Calculations on the (101) surface of Ta4MnSi (space group P4/mcc) (7.8 Å film) with r²SCAN yield a mean nearest-neighbour distance of 2.472 Å, a distance between the top and bottom atomic planes of the slab of 6.242 Å and a shortest nearest-neighbor distance of 2.296 Å. With HSE06, we obtain for the (11-20) surface plane of magnesium cyanamide (MgCN2) (space group R-3m) (6.5 Å thick film) a mean nearest-neighbour distance of 1.435 Å, a distance between the top and bottom atomic planes of the slab of 5.033 Å and a shortest nearest-neighbor distance of 1.216 Å. With r²SCAN, we obtain for WSi2C3 (100) (space group Imm2) (6.1 Å thick film) a mean nearest-neighbour distance of 1.855 Å, a distance between the top and bottom atomic planes of the slab of 4.585 Å and a shortest nearest-neighbor distance of 1.791 Å. Calculations on a (10-10) film of WRu5 (about 8 Å thick ({11-20} on the underlying hexagonal axes), with Cu for the outermost Ru) with PBEsol yield a mean nearest-neighbour distance of 2.576 Å, a thickness d from the bottommost to the topmost atom of 6.515 Å and a nearest-neighbour separation between a substitutional atom and the host film of 2.565 Å. With PBEsol, we obtain for SmPdP (11-20) (space group P6_3/mmc) (4.1 Å thick film) a mean nearest-neighbour distance of 2.526 Å, a distance between the top and bottom atomic planes of the slab of 2.057 Å and a shortest nearest-neighbor distance of 2.326 Å. Calculations on the (311) surface plane of cuprite (copper(I) oxide) (5.1 Å thick film) with r²SCAN yield a mean nearest-neighbour distance of 1.836 Å, a distance between the top and bottom atomic planes of the slab of 4.176 Å and a shortest nearest-neighbor distance of 1.797 Å. With PBEsol, we obtain for a film with its surfaces parallel to the (11-20) planes of ScMoC2 (slab thickness of about 8 Å, indexed in the ordered cell, Sc atoms nearest the surface replaced with Hf) a mean nearest-neighbour distance of 2.021 Å, a thickness d from the bottommost to the topmost atom of 6.349 Å and a nearest-neighbour separation between a substitutional atom and the host film of 2.172 Å. Calculations on TaCo2In (110) (space group Fm-3m) (6.4 Å thick film) with r²SCAN yield a mean nearest-neighbour distance of 2.599 Å, a distance between the top and bottom atomic planes of the slab of 4.860 Å and a shortest nearest-neighbor distance of 2.555 Å. With HSE06, we obtain for the (010) surface of Zn4SSe3 (space group Cm) (3.9 Å film) a mean nearest-neighbour distance of 2.326 Å, a distance between the top and bottom atomic planes of the slab of 2.527 Å and a shortest nearest-neighbor distance of 2.258 Å. With r²SCAN, we obtain for MoRhPt (110) (space group I4mm) (5.8 Å thick film) a mean nearest-neighbour distance of 2.623 Å, a distance between the top and bottom atomic planes of the slab of 3.837 Å and a shortest nearest-neighbor distance of 2.555 Å. Calculations on Nb3MoRu2 (110) (space group P4/mmm) (9.0 Å thick film) with r²SCAN yield a mean nearest-neighbour distance of 2.650 Å, a distance between the top and bottom atomic planes of the slab of 6.821 Å and a shortest nearest-neighbor distance of 2.531 Å. Calculations on TiCoGeSi (100) (space group Pmn2_1) (5.7 Å thick film) with r²SCAN yield a mean nearest-neighbour distance of 2.377 Å, a distance between the top and bottom atomic planes of the slab of 4.311 Å and a shortest nearest-neighbor distance of 2.218 Å. Calculations on SrNi2Ga2 (001) (space group Fddd) (9.4 Å thick film) with r²SCAN yield a mean nearest-neighbour distance of 2.474 Å, a distance between the top and bottom atomic planes of the slab of 8.319 Å and a shortest nearest-neighbor distance of 2.289 Å. Calculations on PtCu3Zn (100) (space group C2/m) (8.2 Å thick film) with r²SCAN yield a mean nearest-neighbour distance of 2.513 Å, a distance between the top and bottom atomic planes of the slab of 7.122 Å and a shortest nearest-neighbor distance of 2.457 Å. With r²SCAN, we obtain for La4N2SSe2 (010) (space group C2/m) (6.0 Å thick film) a mean nearest-neighbour distance of 2.441 Å, a distance between the top and bottom atomic planes of the slab of 4.180 Å and a shortest nearest-neighbor distance of 1.975 Å. Calculations on Hf2NiP (010) (space group P2_1/m) (3.6 Å thick film) with PBEsol yield a mean nearest-neighbour distance of 2.397 Å, a distance between the top and bottom atomic planes of the slab of 1.929 Å and a shortest nearest-neighbor distance of 2.334 Å. Calculations on the (11-20) surface of AgCu3Al3 (space group R3m) (6.9 Å film) with r²SCAN yield a mean nearest-neighbour distance of 2.551 Å, a distance between the top and bottom atomic planes of the slab of 5.776 Å and a shortest nearest-neighbor distance of 2.364 Å. With PBEsol, we obtain for GdNi4As2 (100) (space group P4_2/mnm) (14.4 Å thick film) a mean nearest-neighbour distance of 2.411 Å, a distance between the top and bottom atomic planes of the slab of 14.06 Å and a shortest nearest-neighbor distance of 2.246 Å. With PBEsol, we obtain for VNbO4 (100) (space group Cmm2) (6.6 Å thick film) a mean nearest-neighbour distance of 1.874 Å, a distance between the top and bottom atomic planes of the slab of 6.041 Å and a shortest nearest-neighbor distance of 1.766 Å. Calculations on Heusler Co2MnGa (110) (6.0 Å thick film) with PBEsol yield a mean nearest-neighbour distance of 2.385 Å, a distance between the top and bottom atomic planes of the slab of 4.251 Å and a shortest nearest-neighbor distance of 2.331 Å. With r²SCAN, we obtain for Ru2Co3 (001) (space group Immm) (12.6 Å thick film) a mean nearest-neighbour distance of 2.465 Å, a distance between the top and bottom atomic planes of the slab of 11.30 Å and a shortest nearest-neighbor distance of 2.425 Å. With PBEsol, we obtain for a film with its surfaces parallel to the (010) planes of Sc2ZrNiAu2Al3 (t_film ≈ 12 Å, surface ∥ parent {10-10}_hex, Ag replacing the outermost Au) a mean nearest-neighbour distance of 2.624 Å, a thickness d from the bottommost to the topmost atom of 10.89 Å and a nearest-neighbour separation between a substitutional atom and the host film of 2.767 Å. With r²SCAN+D3(BJ), we obtain for a 2D form of NbWS3Se (space group Pm) (1 layer thick) a mean nearest-neighbour distance of 2.437 Å, a thickness d from the bottommost to the topmost atom of 3.251 Å, an a-axis length of 3.299 Å and a length of lattice vector b of 5.715 Å. Calculations on a (10-10) film of Nb2RuAl3 (about 13 Å thick (on the ordered crystal's own axes), with Si for the outermost Al) with PBEsol yield a mean nearest-neighbour distance of 2.590 Å, a thickness d from the bottommost to the topmost atom of 11.82 Å and a nearest-neighbour separation between a substitutional atom and the host film of 2.372 Å.